pair of neutral Mg and Lu atoms in vacuum, lowest electronic state found, relative to the separate atoms
functional: scalar-relativistic ωB97M-V
remark: not checked against measurements
interaction energy (0.6 Å apart): 673.8 eV
interaction energy (0.7 Å apart): 390.1 eV
interaction energy (0.8 Å apart): 240.9 eV
interaction energy (0.9 Å apart): 157.4 eV
interaction energy (1 Å apart): 105.9 eV
interaction energy (1.1 Å apart): 72.29 eV

vacancy-compensated Sm-doped ZrO₂ (monoclinic, P21/c) with 18.8% Sm on cation sites and 4.69% vacancies on O sites, stress-free, one quasi-random Zr26Sm6O61 cell
functional: DFT-PBEsol
mean static permittivity (at fixed strain): 20.2
lowest principal static permittivity (at fixed strain): 17.8
middle principal static permittivity (at fixed strain): 20.8
highest principal static permittivity (at fixed strain): 22.1

SiF₂ surface species on NiSi(010) with Ni and Si in the outermost layer (axis lengths b < a < c)
functional: rev-vdW-DF2
remark: this method missed its lab check on binding energies; some starts fell apart, so it may be short-lived
harmonic free energy of adsorption at 10 Pa (200 °C): -0.86 eV
harmonic free energy of adsorption at 10 Pa (300 °C): -0.60 eV
harmonic free energy of adsorption at 10 Pa (400 °C): -0.35 eV

MoSi₂ (I4/mmm, tetragonal), lithium dopant on a silicon site (Li_Si), rich limits set by the pure elements or spontaneous vacancies, ignoring other compounds
functional: PBEsol on r2SCAN geometries
remark: not checked against measurements; may not be converged with the cell's size
solution energy (Mo-rich, Li from bulk Li): 0.25 eV
solution energy (Si-rich, Li from bulk Li): 1.15 eV

silicon (100) surface (2×1) whose dimers each carry one hydrogen atom and one NH₂ group, with all the groups on the same side of the row, C atom (in C9H24HfN3; bonded to 2 H, N and C; one of 3 alike) of the adsorbed product of the step N-H* + Hf(NEtMe)4 → N-Hf(NEtMe)3* + HNEtMe, coverage 0.85 per nm²
functional: HSE06 ΔSCF on r2SCAN+rVV10 geometries
remark: its lab check passed, but had no case like this; the product may have lower forms
core-level C 1s binding energy (from the vacuum level of the adsorbate-free surface, calibrated to one measured line): 289.54 eV

reaction cyclo[CH2CH2CH2CH2CH2]* → cyclo[CH2CH2CH2CH2CH]* + H* on N-terminated ε-TaN(10-11)
functional: rev-vdW-DF2
remark: not checked against measurements
reaction energy (each species adsorbed separately): -1.06 eV

zinc-blende BAs, carbon dopant on a boron site (C_B), neutral, 1 unpaired electron, 1e20 defects/cm³, 300 K, relaxation-time approximation
functional: r2SCAN + T-matrix and Boltzmann transport
remark: this method missed its lab check; leaves out scattering by the defect's spin or reorientation; rough, as its electronic state depends on the k-points; sensitive to a small gap between the defect's levels
phonon frequency (below which 50% of the heat is carried): 3.9 THz
phonon mean free path (below which 50% of the heat is carried): 220 nm

am-InGaZnO₄, O atom (bonded to 1 In, 1 Ga and 1 Zn; 3.89 Å from the defect) at interstitial H (charge -1; as H on metal; nearest metals Zn at 1.6 Å, Zn at 1.8 Å, In at 2.7 Å, In at 2.7 Å and Zn at 3.2 Å)
functional: DFT (r2SCAN)
remark: not checked against measurements; a learned potential made the glass; usually not the lowest form at this charge; includes a lasting rearrangement of the glass; without the cell's charged background, about 0.2 eV higher per unit of positive charge; with the core hole its sign may differ
initial-state O 1s binding-energy shift (relative to its element's mean in the defect-free film): -0.01 eV
initial-state O 1s binding-energy shift (relative to the same atom without the defect): -0.02 eV

Si3N4 (P63/m), cleavage on the (11-20) plane, β-Si3N4-type structure, a cut that shares one atomic plane's atoms between the two sides, with N outermost on both sides
functional: HSE06 on r2SCAN geometries
remark: not checked against measurements
relaxed work of separation (both faces together, in the 1×1 cell): 4.20 J/m²

amorphous mixed oxide of indium, gallium and zinc in the atomic proportions 1:1:4, Zn atom (bonded to 3 O; 3.88 Å from the defect) at an O vacancy holding two H (charge 0; as two H on metals; the missing O was bonded to 1 In and 3 Zn; nearest metals Zn at 1.9 Å, Zn at 2.1 Å, Zn at 2.3 Å, In at 2.6 Å and Zn at 3.1 Å)
functional: HSE06 on r2SCAN geometries
remark: such values missed their lab check; a learned potential made the glass
quadrupole coupling C_Q of ⁶⁷Zn: 45.2 MHz

formation of [Ge(H₂SiO₄)(OH)₄]²⁻ and 2 H₂O from [Ge(OH)₆]²⁻ and H₄SiO₄ in aqueous solution, ligand, in any protonation state: silicate
functional: ωB97M-V/SMD//B3LYP-D4 with no outer waters
remark: not checked against measurements, and ωB97M-V/SMD's mean absolute error on binding constants is 8.1 log units
log10 of the equilibrium constant at 25 °C: 6.4
standard Gibbs energy of reaction at 25 °C: -36.5 kJ/mol

Zr₂Si (I4/mcm, tetragonal), r2SCAN structure
functional: r2SCAN + Boltzmann transport with a constant mean free path
remark: this method missed its lab check; a component's sign depends on the scattering that is assumed; the bands' parts of the mean Hall coefficient nearly cancel, so unequal scattering could change even its sign; so anisotropic that a polycrystal's value can lie far from the mean
ordinary weak-field Hall coefficient at 295 K (negative if electron-like) (field along a): -0.152 ×10⁻¹⁰ m³/C
ordinary weak-field Hall coefficient at 295 K (negative if electron-like) (field along c): 8.91 ×10⁻¹⁰ m³/C
ordinary weak-field Hall coefficient at 295 K (negative if electron-like) (averaged over directions): 2.87 ×10⁻¹⁰ m³/C

amorphous AlN, reaction Al-N + HCl → Al-Cl + H-N of one molecule with one Al-N bond, at one 1.92 Å bond picked as typical, with the attacked Al bonded to 4 N, and the leaving N to 4 Al at angles of 102°, 106° and 124° to the bond
functional: rev-vdW-DF2 on r2SCAN+rVV10 geometries
remark: the same calculation in r2SCAN+rVV10 missed its lab check on reaction energies; a learned potential made the glass; other bonds change too; the search is unsure in glasses with a metal; the molecule falls apart with no barrier
reaction energy (from the free gas and the empty glass, negative if favourable): 2.52 eV

the reaction CH3NCH2* → CH3NCH* + H* on Al/Ir-terminated IrAl(110)
functional: rev-vdW-DF2
remark: this method missed its lab check; the saddle has no imaginary mode on a rigid slab
activation barrier from the adsorbed reactant: 0.50 eV
energy of the transition state relative to the gas-phase reactant: -1.16 eV

IrLaSi₃ (I4mm, tetragonal), r2SCAN structure
functional: DFT (r2SCAN)
mean Fermi velocity: 6.46 ×10⁵ m/s

otherwise H-terminated 4H-SiC(11-20), reaction SiHCl(g) → SiHCl* (addition to dangling bonds; the Si atom bridges the two sites) at two bonded surface atoms (bare Si and bare C), 1.07 nm² cell
functional: r2SCAN+rVV10
length of the new Si-Si bond in the product: 2.26 Å
length of the new Si-C bond in the product: 1.90 Å